{"formula": "O on C's site near the interface of nitrided SiO2 on the polar faces of 4H-SiC", "case": "0.9 Å into 4H-SiC from interface 1, Si face (0001) of 4H-SiC against nitrided SiO2", "xc": "DFT (r2SCAN)", "remark": "one site in one model; shallow levels aren't counted", "q(EF = E_VBM), 4H-SiC [e]": 2, "q at EF = E_CBM (4H-SiC) [e]": 0.00}
{"formula": "C on Si's site near the interface of Al2O3 on 4H-SiC(0001)", "case": "1.0 Å into the 4H-SiC from interface 1, the Si face, (0001), of 4H-SiC against Al2O3, at a site bonded to 3 C + 1 O", "xc": "HISS", "remark": "one site in one model; shallow levels aren't counted; includes a wider rearrangement of the stack", "q(EF = E_VBM), 4H-SiC [e]": 2, "q at EF = E_CBM (4H-SiC) [e]": -2}